First-principles data

At the HSE06 level, a neutral Ir vacancy (next to 6 Ir and 6 Ru) in Ru4Ir5 (I4/mmm, tetragonal) (supercell size: 27 atoms, chemical potential limit: Ru-rich) (remark: doubtful: it includes the strain energy of another functional's geometry) shows a defect formation energy of 3.0 eV.
According to rMS-RPBEl, neutral interstitial Sb in Ba4Sb3 (I-43d, cubic) (supercell size: 28 atoms, chemical potential limit: Ba-rich) (remark: doubtful: it includes the strain energy of another functional's geometry) has a defect formation energy of 2.2 eV.
According to r2SCAN+D4, a neutral H interstitial in GaB4P4Sb (I-4) (30-atom cell, from the pure elements) (remark: doubtful: it includes the strain energy of another functional's geometry) has a defect formation energy of 2.0 eV.
According to SCAN+rVV10, a neutral Cd vacancy in OsCd2C6N6 (P-31m, trigonal) (30-atom host supercell, chemical potentials taken from the elemental phases) (remark: doubtful: it includes the strain energy of another functional's geometry) has a defect formation energy of 5.8 eV.
According to mBEEF, neutral S on the Te site (next to 4 Cd) in ordered Cd0.6Zn0.4S0.4Te0.6 (Cm, monoclinic) (30-atom host supercell, chemical potentials taken from the elemental phases) (remark: doubtful: it includes the strain energy of another functional's geometry) has a defect formation energy of -0.9 eV.
According to HSE06, a neutral Se-on-Au antisite (2-fold site) in ScAuOSe (P21) (32-atom cell, from the pure elements) (remark: doubtful: it includes the strain energy of another functional's geometry) has a defect formation energy of 1.1 eV.
According to HSE06, neutral Si on the Au site in Y2Ir3AuSi4 (C222, orthorhombic) (40-atom host supercell, chemical potentials taken from the elemental phases) (remark: doubtful: it includes the strain energy of another functional's geometry) has a defect formation energy of 0.2 eV.
At the r2SCAN level, a neutral Cu vacancy (site 1 of 2) in Ti5Cu3 (P4/mmm, tetragonal) (supercell size: 32 atoms, chemical potential limit: Cu-rich) shows a defect formation energy of 1.5 eV.
At the PET-MAD-S 1.6 (machine-learned potential) level, the neutral He interstitial in Sr3YIr8 (Cm, monoclinic) (36-atom host supercell, chemical potentials taken from the elemental phases) shows a defect formation energy of 2.7 eV.
At the LDA level, a neutral O vacancy (site 2 of 4) in ZnSnO3 (Pnc2, orthorhombic) (40-atom host supercell, chemical potentials taken from the elemental phases) (remark: doubtful: it includes the strain energy of another functional's geometry) shows a defect formation energy of 3.8 eV.
According to MS1, neutral Pd on the Al site in BaPdZnAl (R3m, rhombohedral) (32-atom host supercell, chemical potentials taken from the elemental phases) (remark: doubtful: it includes the strain energy of another functional's geometry) has a defect formation energy of 0.1 eV.
At the HSE06 level, neutral Zr on the Ta site (site 3 of 5) in Zr3Ta5C8 (Cm, monoclinic) (48-atom host supercell, chemical potentials taken from the elemental phases) (remark: doubtful: it includes the strain energy of another functional's geometry) shows a defect formation energy of -0.6 eV.